First-principles data

Calculations on the (111) face of L12 Cu3Pd (No. 221) with the study of adsorption in BEEF-vdW (on RPBE's structures) yield a BEEF-vdW ensemble uncertainty in the S adsorption energy of 0.19 eV.
Calculations on the (010) surface of LiCu6Al3 (P21/m) (slab: large) with the study of adsorption in BEEF-vdW (on RPBE's structures) yield a BEEF-vdW ensemble uncertainty in the S adsorption energy of 0.16 eV.
With the study of adsorption in BEEF-vdW (on RPBE's structures), we obtain for the (0001) surface of Cu3Si (P63/mmc) a BEEF-vdW ensemble uncertainty in the S adsorption energy of 0.19 eV.
Calculations on the (112) surface of ScCu3 (I4/mmm) with the study of adsorption in BEEF-vdW (on RPBE's structures) yield a BEEF-vdW ensemble uncertainty in the S adsorption energy of 0.26 eV.